Calculated properties

[LAK on r²SCAN geometries] underdense amorphous InGaZnO4 of density 5.53 g/cm³, O atom (bonded to 1 Ga and 2 Zn; 2.78 Å from the defect) at an O vacancy (charge 0; the missing O was bonded to 1 In and 2 Ga; nearest metals Ga at 1.5 Å, In at 1.7 Å, Ga at 2.5 Å, Zn at 3.3 Å and In at 3.4 Å) (remark: such values missed their lab check; a learned potential made the glass): nuclear quadrupole coupling constant C_Q of ¹⁷O = 4.71 MHz